## tetragonal (P4mm) PbTiO3(001) sandwiched between RuO2-terminated SrRuO3(001) electrodes under short-circuit conditions, 17 cation planes thick, ending in PbO, at -1% biaxial strain, cubic perovskite SrRuO3 strained to fit the film, abrupt single-domain model, at the interface that the polarization points toward
r2SCAN+rVV10 results
remark: not checked against measurements
areal density of contacts from the film's Pb to the electrode's Ru: 27.1 per nm²
shortest length of contacts from the film's Pb to the electrode's Ru: 3.26 Å
mean length of contacts from the film's Pb to the electrode's Ru: 3.26 Å
areal density of contacts from the film's Pb to the electrode's Sr: 6.8 per nm²
shortest length of contacts from the film's Pb to the electrode's Sr: 3.90 Å
mean length of contacts from the film's Pb to the electrode's Sr: 3.90 Å

## (001)-oriented ferroelectric PbTiO3 film (P4mm) sandwiched between short-circuited ruthenium-terminated RuAl(001) electrodes, 17 cation planes thick, ending in PbO, CsCl-type RuAl strained to fit the film, abrupt single-domain model, at the interface that the polarization points toward
r2SCAN+rVV10 results
remark: not checked against measurements; the electrode is strained by up to 8.0%
areal density of contacts from the film's Pb to the electrode's Ru: 6.6 per nm²
shortest length of contacts from the film's Pb to the electrode's Ru: 2.67 Å
mean length of contacts from the film's Pb to the electrode's Ru: 2.67 Å